Simulation summary

C1 Ni1 Ti3 (Cmcm, #63) was studied in DFT (r2SCAN) (remark: metallic, and in good metals electrons carry most of the heat), where its bulk over shear modulus equals 1.97, its longitudinal sound speed equals 7.36 km/s, its transverse sound speed equals 4.05 km/s, its mean sound speed equals 4.51 km/s, its Debye temperature equals 569 K and its minimum lattice thermal conductivity equals 1.5 W/(m K). Within DFT (r2SCAN), Ru3 Sc2 Ta1 (Cmmm, #65) is found to have a bulk over shear modulus of 1.95, a longitudinal sound speed of 5.69 km/s, a transverse sound speed of 3.14 km/s, a mean sound speed of 3.50 km/s, a Debye temperature of 413 K and a minimum lattice thermal conductivity of 1.0 W/(m K).